oxygen vacancy with incorporated nitrogen near the interface between amorphous HfO$_2$ and the amorphous In$_2$O$_3$ beneath it (2.0 Å into the amorphous HfO2 from interface 1) was studied in HISS (remark: one site in one model; the defect moves or rebonds away from this site; includes a wider rearrangement of the stack; the same calculation in HSE06 missed its lab check), where its transition level above valence band of amorphous In2O3 (+4/+1) equals 2.52 eV.